First-principles data

Compound  Symmetry  Case  Theory  Remark  Result
monoclinic Hf4 O4 Ti3 Zr1  Cm  ε$_{biax}$ = +0.8% in the (010) plane  PBEsol  -  density of states within about 0.4 eV of the Fermi level 0.385 states/eV per atom; energy relative to the unstrained cell 1.966 meV/atom; mean in-plane stress, positive in tension 2.949 GPa
monoclinic C4 Si1 Ta2 Zr4  C2/m  at a pressure of 2 GPa  v2-sregTM  -  density of states within about 0.4 eV of the Fermi level 0.328 states/eV per atom
cubic Au3 Mo4 O12  Im$\bar{3}$  ε$_{biax}$ = +2% in the (001) plane  SOGGA  -  density of states within about 0.4 eV of the Fermi level 0.303 states/eV per atom
Tl-2212 (Ba$_{2}$CaCu$_{2}$Tl$_{2}$O$_{8}$)  -  at a pressure of 8 GPa  PBEsol  -  density of states within about 0.4 eV of the Fermi level 0.155 states/eV per atom
ReW2MoSe8  Imm2  -  rev-vdW-DF2  -  density of states within about 0.4 eV of the Fermi level 0.226 states/eV per atom
rhombohedral Mg1 O8 Pd4  R$\bar{3}$m  -  HSE06  -  density of states within about 0.4 eV of the Fermi level 0.351 states/eV per atom
monoclinic Mo1 Re1 S2 Te2  Cm  -  optB88-vdW  -  density of states within about 0.4 eV of the Fermi level 0.268 states/eV per atom
Mg2Hf2SbAs  Cmcm  +1% biaxial strain in the (001) plane  HSE06  -  density of states within about 0.4 eV of the Fermi level 0.362 states/eV per atom; energy relative to the unstrained cell 2.627 meV/atom; mean in-plane stress, positive in tension 1.910 GPa
VPtSe2Te2  Cm  spins up-up-down  TM  -  density of states within about 0.4 eV of the Fermi level 0.452 states/eV per atom; spin polarisation near the Fermi level 10.90 %; largest spin moment on one atom 1.081 μB; energy relative to the parallel start 32.89 meV per V atom
monoclinic Nb1 O8 Ti1 V2  P2/m  -  WC  -  density of states within about 0.4 eV of the Fermi level 0.492 states/eV per atom; spin polarisation near the Fermi level 90.98 %; largest spin moment on one atom 1.056 μB
tetragonal Cd2 Cu4 Mg1 Mn1  P4/mmm  -  vdW-DF2  -  density of states within about 0.4 eV of the Fermi level 0.422 states/eV per atom; largest spin moment on one atom 3.723 μB
tetragonal Cd1 S3 Sn2  I4/mmm  I4/mmm ordered phase  HSE06  -  density of states within about 0.4 eV of the Fermi level 0.039 states/eV per atom
orthorhombic Ir7 Nb5  Pmm2  -  r2SCAN  -  density of states within about 0.4 eV of the Fermi level 0.780 states/eV per atom
trigonal Pt3 Se10 Sn1 Zr1  P3m1  +1.6% biaxial (0001) strain at constant perpendicular cell length  vdW-DF3-opt1  -  density of states within about 0.4 eV of the Fermi level 0.216 states/eV per atom
U2Ni3Al  P63/mmc  +1.6% uniaxial strain along [11-20]  PBEsol  -  density of states within about 0.4 eV of the Fermi level 1.786 states/eV per atom; spin polarisation near the Fermi level 19.06 %; largest spin moment on one atom 0.878 μB; energy relative to the unstrained cell 1.618 meV/atom; uniaxial stress, positive in tension 2.062 GPa
hexagonal In1 O3 Ti4  P6$_{3}$/mmc  same cell size and shape as Ti$_{4}$InN$_{3}$  SCAN  -  density of states within about 0.4 eV of the Fermi level 0.573 states/eV per atom
triclinic S4 Se2 Sn2 W1  P$\bar{1}$  C2/m ordered phase  LDA  -  density of states within about 0.4 eV of the Fermi level 0.432 states/eV per atom
tetragonal Mn1 Pb3 Ru4  I4/mmm  ε$_{biax}$ = +0.8% in the (001) plane  PBEsol  -  density of states within about 0.4 eV of the Fermi level 0.651 states/eV per atom; largest spin moment on one atom 3.491 μB; energy relative to the unstrained cell 1.741 meV/atom; mean in-plane stress, positive in tension 2.115 GPa
Ru2In3Pb  Pmma  -  LDA  -  density of states within about 0.4 eV of the Fermi level 0.608 states/eV per atom
MnFePdNi9  P4mm  -  LDA (VWN)  -  density of states within about 0.4 eV of the Fermi level 1.276 states/eV per atom; spin polarisation near the Fermi level -23.06 %; largest spin moment on one atom 2.953 μB
MnFe4Pt3Pd4  Pmmm  +3% shear strain between [100] and [010]  HSE06  not the ground state  density of states within about 0.4 eV of the Fermi level 0.332 states/eV per atom; spin polarisation near the Fermi level -31.35 %; largest spin moment on one atom 4.245 μB
trigonal Ag1 B1 Pt1  P$\bar{3}$m1  -2% uniaxial strain parallel to [11$\bar{2}$0]  r2SCAN  doubtful: the cells may differ in a second way, such as a distortion that only some of them made, so their differences needn't come from the stated change  density of states within about 0.4 eV of the Fermi level 0.321 states/eV per atom
orthorhombic Ga1 Mg1 Ni1 O4  Imma  -  BEEF-vdW  -  density of states within about 0.4 eV of the Fermi level 0.192 states/eV per atom; spin polarisation near the Fermi level 80.37 %; largest spin moment on one atom 0.769 μB
orthorhombic Co1 Ta1 Te5  Cmcm  -  rVV10  doubtful  density of states within about 0.4 eV of the Fermi level 0.644 states/eV per atom
cubic Al12 Mn1  Im$\bar{3}$  at a pressure of 5 GPa  HSE06  -  density of states within about 0.4 eV of the Fermi level 0.182 states/eV per atom
W3MoCu2Ga10  P4/mmm  on the lattice of W3MoCu2Al10  r2SCAN  -  density of states within about 0.4 eV of the Fermi level 0.180 states/eV per atom
orthorhombic Co3 Fe1 Ni1  Pmm2  -  PBEsol  not the ground state  density of states within about 0.4 eV of the Fermi level 1.467 states/eV per atom; spin polarisation near the Fermi level 2.91 %; largest spin moment on one atom 2.049 μB
orthorhombic As1 Bi6 P1 Sc8  Immm  ε$_{biax}$ = -1% in the (100) plane  BEEF-vdW  -  density of states within about 0.4 eV of the Fermi level 0.295 states/eV per atom; energy relative to the unstrained cell 1.914 meV/atom; mean in-plane stress, positive in tension -1.185 GPa
monoclinic In1 O4 Os1  P2$_{1}$/c  -  PBEsol  -  density of states within about 0.4 eV of the Fermi level 0.593 states/eV per atom; spin polarisation near the Fermi level -3.90 %; largest spin moment on one atom 0.281 μB
orthorhombic Co1 Ni3 Si8  Cmmm  ε$_{biax}$ = +0.75% in the (010) plane  PBEsol  -  density of states within about 0.4 eV of the Fermi level 0.207 states/eV per atom; energy relative to the unstrained cell 0.933 meV/atom; mean in-plane stress, positive in tension 1.458 GPa
trigonal Se8 Sn4 Te2 Ti1  P3m1  -  rev-vdW-DF2  -  density of states within about 0.4 eV of the Fermi level 0.389 states/eV per atom
trigonal Ga1 Si1 Ta4 V6  P$\bar{3}$m1  -  r2SCAN  -  density of states within about 0.4 eV of the Fermi level 1.011 states/eV per atom